HSE06 predicts that the Hf$_{\mathrm{Al}}$–Li$_{\mathrm{Al}}$ center in wurtzite AlN (charge +1, spin 1, about Cs symmetry, nucleus: Al with 4 N at 1.87 to 1.89 Å, 1.89 Å from the atom with the most spin, mean of 2 alike, the lower in isotropic coupling's size of 2 such) (remark: the isotropic part lacks core polarization) has a principal ²⁷Al hyperfine coupling of smallest magnitude of -12.6 MHz, an intermediate-magnitude principal value of the ²⁷Al hyperfine tensor of -14.2 MHz and a ²⁷Al principal hyperfine constant A$_{ii}$ (largest in magnitude) of -14.6 MHz.

HSE06 predicts that the N$_{\mathrm{O}}$–Y$_{\mathrm{Al}}$ center in α-Al$_2$O$_3$ (space group #167) (charge 0, spin 1/2, about C1 symmetry, nucleus: Al with 5 O at 1.86 to 2.01 Å and 1 N at 1.99 Å, 1.99 Å from the atom with the most spin) (remark: the isotropic part lacks core polarization) has a principal ²⁷Al hyperfine coupling of smallest magnitude of -11.2 MHz, an intermediate-magnitude principal value of the ²⁷Al hyperfine tensor of -16.1 MHz and a ²⁷Al principal hyperfine constant A$_{ii}$ (largest in magnitude) of -16.2 MHz.